Calculations on MgHf$_4$InN$_2$ (space group P$\bar{6}$m2, #187) with DFT-r2SCAN yield a CIELAB lightness L* of 76, a CIELAB red-green coordinate a* of -1, a b* (CIELAB color) of -4 and a CIELAB chroma C* of 4.
Calculations on HfZrPd (space group P4/mmm, #123) with DFT-r2SCAN yield a CIELAB lightness L* of 82, a CIELAB red-green coordinate a* of 0.00, a b* (CIELAB color) of 4 and a CIELAB chroma C* of 4.
With DFT-r2SCAN, we obtain for TaNbVRu (space group P4mm, #99) a CIELAB lightness L* of 78, a CIELAB red-green coordinate a* of 3, a b* (CIELAB color) of 0.00 and a CIELAB chroma C* of 3.
With DFT-r2SCAN, we obtain for PrRhC$_2$ (space group Amm2, #38) a CIELAB lightness L* of 70, a CIELAB red-green coordinate a* of 3, a b* (CIELAB color) of 7 and a CIELAB chroma C* of 7.
With DFT-r2SCAN, we obtain for Pt$_4$ZnAl$_3$ (space group I4/mmm, #139) a CIELAB lightness L* of 73, a CIELAB red-green coordinate a* of 3, a b* (CIELAB color) of 0.00 and a CIELAB chroma C* of 3.
With DFT-r2SCAN, we obtain for Ca$_2$AuGe$_3$ (space group Fmmm, #69) a CIELAB lightness L* of 73, a CIELAB red-green coordinate a* of -4, a b* (CIELAB color) of -2 and a CIELAB chroma C* of 5.
With DFT-r2SCAN, we obtain for Ti$_4$Nb$_3$Sn (space group P4/mmm, #123) a CIELAB lightness L* of 79, a CIELAB red-green coordinate a* of 2, a b* (CIELAB color) of 5 and a CIELAB chroma C* of 5.
Calculations on Cs$_3$In$_2$I$_7$ (space group I4/mmm, #139) with r2SCAN+rVV10 yield a CIELAB lightness L* of 41, a CIELAB red-green coordinate a* of -4, a b* (CIELAB color) of -2 and a CIELAB chroma C* of 5.
Calculations on ScGa (space group Cmmm, #65) with DFT-r2SCAN yield a CIELAB lightness L* of 76, a CIELAB red-green coordinate a* of -1, a b* (CIELAB color) of -3 and a CIELAB chroma C* of 3.
With DFT-r2SCAN, we obtain for Pd$_6$Zn$_2$B (space group Fm$\bar{3}$m, #225) a CIELAB lightness L* of 86, a CIELAB red-green coordinate a* of -1, a b* (CIELAB color) of 7 and a CIELAB chroma C* of 7.
With r2SCAN+rVV10, we obtain for La2IrCl (space group R-3m, rhombohedral) a CIELAB lightness L* of 54, a CIELAB red-green coordinate a* of 11, a b* (CIELAB color) of -18 and a CIELAB chroma C* of 20.
With DFT-r2SCAN, we obtain for Sc$_2$HfAg (space group P4/mmm, #123) a CIELAB lightness L* of 79, a CIELAB red-green coordinate a* of 4, a b* (CIELAB color) of 7 and a CIELAB chroma C* of 8.
With DFT-r2SCAN, we obtain for AuSnNb2S4 (space group P-3m1) a CIELAB lightness L* of 68, a CIELAB red-green coordinate a* of 6, a b* (CIELAB color) of 1 and a CIELAB chroma C* of 6.
With DFT-r2SCAN, we obtain for V$_4$GaC$_3$ (space group P6$_3$/mmc, #194) a CIELAB lightness L* of 79, a CIELAB red-green coordinate a* of 3, a b* (CIELAB color) of 4 and a CIELAB chroma C* of 5.
With DFT-r2SCAN, we obtain for CaAu$_8$Al$_2$ (space group C2/m, #12) a CIELAB lightness L* of 86, a CIELAB red-green coordinate a* of -1, a b* (CIELAB color) of 4 and a CIELAB chroma C* of 4.
Calculations on LaCo$_2$Al$_2$B (space group P4/mmm, #123) with DFT-r2SCAN yield a CIELAB lightness L* of 73, a CIELAB red-green coordinate a* of -2, a b* (CIELAB color) of 4 and a CIELAB chroma C* of 5.
With DFT-r2SCAN, we obtain for CoPt6Cu (space group Fm-3m) a CIELAB lightness L* of 87, a CIELAB red-green coordinate a* of 1, a b* (CIELAB color) of 3 and a CIELAB chroma C* of 3.
With DFT-r2SCAN, we obtain for CuAuO2 (space group C2/m) a CIELAB lightness L* of 68, a CIELAB red-green coordinate a* of 2, a b* (CIELAB color) of 6 and a CIELAB chroma C* of 7.
Calculations on Hf$_4$C$_2$BiTe (space group P$\bar{6}$m2, #187) with DFT-r2SCAN yield a CIELAB lightness L* of 77, a CIELAB red-green coordinate a* of 0.00, a b* (CIELAB color) of 11 and a CIELAB chroma C* of 11.
Calculations on ThRh$_2$Cd (space group P4/mmm, #123) with DFT-r2SCAN yield a CIELAB lightness L* of 78, a CIELAB red-green coordinate a* of 0.00, a b* (CIELAB color) of 5 and a CIELAB chroma C* of 5.
Calculations on La$_4$NiAl$_{12}$ (space group Im$\bar{3}$m, #229) with DFT-r2SCAN yield a CIELAB lightness L* of 82, a CIELAB red-green coordinate a* of 2, a b* (CIELAB color) of -3 and a CIELAB chroma C* of 4.
With DFT-r2SCAN, we obtain for MgRuAl11 (space group C2/m) a CIELAB lightness L* of 88, a CIELAB red-green coordinate a* of 0.00, a b* (CIELAB color) of 0.00 and a CIELAB chroma C* of 0.00.
Calculations on Y$_3$Ru$_2$Sn (space group P4/mmm, #123) with DFT-r2SCAN yield a CIELAB lightness L* of 75, a CIELAB red-green coordinate a* of 4, a b* (CIELAB color) of 1 and a CIELAB chroma C* of 4.
With DFT-r2SCAN, we obtain for CeReB4 (space group Pbam) a CIELAB lightness L* of 74, a CIELAB red-green coordinate a* of -2, a b* (CIELAB color) of 1 and a CIELAB chroma C* of 2.